First-principles data

ordered In₀.₅Al₀.₅P (space group P4̄m2, #115), Fe_Al center by HSE → minimum Fe–P interatomic distance in charge state 0 2.38 Å, off-center distance of the Fe dopant, charge state 0 0.01 Å, minimum Fe–P interatomic distance in charge state -1 2.40 Å, off-center distance of the Fe dopant, charge state -1 0.00 Å